Computed values

According to DFT (r2SCAN), TiSn3S4TeSe3 (space group R3m) (remark: doubtful: it includes the strain energy of another functional's geometry) has a ΔE_mix vs. R3m TiSn3S4Te4 and R3m TiSn3S4Se4 of 3.980 meV per atom.